Within r2SCAN, Cu on the Ru site at the coincidence interface between RuAl(110) and Ta-terminated TaN(0001) in the WC structure (one solute atom per 1.51 nm², matched at 6:10 surface cells, rotated by 24.7°, TaN strained by 1.6% and -0.5%) (remark: not checked against measurements; an idealized interface, with no sites tried inside the TaN) is found to have a segregation energy from a substitutional site in bulk RuAl (negative if bound) (most stable site) of 0.08 eV.